DFT results

formula; symmetry; case; functional; remark; result
MgP₂O₆; #15; Mg vacancy defect, 4c (0.25, 0.25, 0); r2SCAN with HSE06 band edges; further charges may be stable; emission FWHM at 300 K for electron capture in charge state -1 0.96 eV
α-quartz SiO₂; -; H hopping between interstitial positions, -1 charge state; DFT-HSE06; this method missed its lab check; migration barrier along [0 0 1] 0.26 eV
orthorhombic TaLaO₄; -; Eu at the La position; DFT-HSE06; The perfect crystal gains by a distortion that a defect or a carrier set off in another calculation, so it is probably unstable at 0 K, and these numbers are for the undistorted form; spectral width of the emission at T = 300 K (h⁺ capture, initial q = -1) 0.66 eV
Sc-Ti-Cu-In compound ScTiCu₄In₂; #123; (101)-oriented surface, outermost layer Cu, subsurface Cu and 2 In and, on the other side, outermost layer ScTi, subsurface Cu; DFT-r2SCAN; -; "average surface energy 1.69 J m⁻²; mean tensile surface stress τ (in-plane average) 1.3 N/m"
C10H12FeN6O2PdS4; P-1; (10-1) surface, ending in H over CN (out of CHN), N, 2 H, half a plane of C, 2 C, half a plane of H, H, C, N, CH (out of CHN) and HS, from the bulk band edges; r2SCAN+rVV10; -; IP 5.36 eV
Ti₃Y₄GeO₁₄; #166; O vacancy defect, Wyckoff position 18h (0.13, 0.87, 0.44); DFT-HSE06; further charges may be stable; "trap level Et − Ev (2+/0) 3.60 eV; trap depth Ec − Et (2+/0) 0.89 eV"
bixbyite In2O3; Ia-3; Sn on In's site, site 8a at 0 0 0, in the growth that favours it most; r2SCAN with HSE06 band edges; Its formation energy is below zero at every Fermi level, so either the crystal takes up this defect in bulk, or a competing phase that would limit it isn't listed; energy of defect formation with the Fermi level at the gap centre -1.76 eV
Rb₂UO₂Cl₄·2H₂O; #2; (001)-oriented surface, outermost layer H (out of ClH), subsurface OH, Cl (out of ClH) and Rb, from the bulk band edges; DFT-r2SCAN; -; CBM depth below vacuum 5.20 eV
trigonal Se; #152; As on a lattice site; DD-RSH-CAM; -; "trap level Et − Ev (0/−) 0.84 eV; trap depth Ec − Et (0/−) 0.79 eV"
Mg₀.₅Zn₀.₅Se; #186; random substitutional alloy; DFT-HSE06; -; calculated band gap 3.01 eV
Pt-Cu-Ag compound Pt₃CuAg₂; #164; (101̄1)-oriented surface, outermost layer half a plane of Cu, subsurface Pt; DFT-r2SCAN; -; Cu surface-atom displacement along the outward normal, referenced to the slab center -0.55 angstrom
4M-YSeF; -; F vacancy defect, 2e (0.91, 0.25, 0.69), under optimal growth conditions for forming this defect; r2SCAN with HSE06 band edges; -; energy of defect formation with the Fermi level at the gap centre -1.25 eV